Within DFT-r2SCAN, SrRuO₄ (strontium ruthenium oxide) in I4₁/a is found to have a one-dimensional rms displacement of Sr atoms at 0 K of 0.042 Å, a one-dimensional rms displacement of Ru atoms at 0 K of 0.039 Å and a one-dimensional rms displacement of O atoms at 0 K of 0.067 Å.

AlN (aluminum nitride) in F4̄3m was studied in DFT-r2SCAN, where its one-dimensional rms displacement of Al atoms at 0 K equals 0.041 Å and its one-dimensional rms displacement of N atoms at 0 K equals 0.047 Å.